DFT-PBEsol predicts that monoclinic (P21/c) HfO2 with Sr on 9.38% of the cation sites and compensating vacancies on 4.69% of the O sites (stress-free, one quasi-random Hf29Sr3O61 cell) (remark: not checked against measurements) has a calculated band gap (counting any defect levels) of 3.67 eV.
LAK + Boltzmann transport with a constant mean free path gives Lu3BC3 (Cmcm) (r2SCAN structure, axes a < b < c) (remark: not checked against measurements) a transverse ordinary magnetoresistance Δρ/ρ0 (three-axis mean, B × mean free path = 100 T·nm) of 1.4 %, a transverse ordinary magnetoresistance Δρ/ρ0 (three-axis mean, B × mean free path = 1000 T·nm) of 45 %, a three-axis-averaged longitudinal orbital magnetoresistance at Bλ = 100 T·nm of 0.16 % and a three-axis-averaged longitudinal orbital magnetoresistance at Bλ = 1000 T·nm of 2.2 %.
scalar-relativistic Hartree-Fock gives an isolated pair of neutral N and Xe atoms (lowest electronic state found, relative to the separate atoms) (remark: not checked against measurements) an E_int at R = 1.8 Å of 5.255 eV, an E_int at R = 2 Å of 3.851 eV, an E_int at R = 2.2 Å of 2.354 eV, an E_int at R = 2.4 Å of 1.381 eV, an E_int at R = 2.6 Å of 0.785 eV and an E_int at R = 2.8 Å of 0.437 eV.
PBE0-D3(BJ)/SMD//B3LYP-D4 predicts that neutral aqueous hydrolysis of GeCl2(OH)–OGeH3 (a cluster mimicking GeO2) at the Ge–O bond (+3 explicit H2O, pure H2O, associative) (remark: this method missed its lab check; in ωB97M-V/SMD it lies below a neighboring minimum, so is no barrier from that side) has a ΔG‡ for H transfer via TS3 measured from the separated reactants at 25 °C of 19.6 kJ mol⁻¹.